Computed values

| crystal | symmetry | system | functional | RPBE energy relative to the mixture of competing phases [meV per atom] |
|---|---|---|---|---|
| B4NbTa | Pmmm, orthorhombic | compare: mixture | RPBE against the same mixture | 25 |
| Br6Cs2GeSn | P21/m, monoclinic | compare: mixture | RPBE against the same mixture | -74 |
| SbTe4Th5 | I4/m, tetragonal | compare: mixture | RPBE against the same mixture | 49 |
| CCdN2 | R-3m, rhombohedral | compare: mixture | RPBE against the same mixture | 196 |
| SrIn3Ge | I4mm | compare: mixture | RPBE against the same mixture | 51 |
| cubic perovskite CaH3Ni | - | compare: mixture | RPBE against the same mixture | -24 |
| Ge3Li2Zn | Pna21, orthorhombic | compare: mixture | RPBE against the same mixture | 36 |
| half-Heusler YNiBi | F-43m | compare: mixture | RPBE against the same mixture | -65 |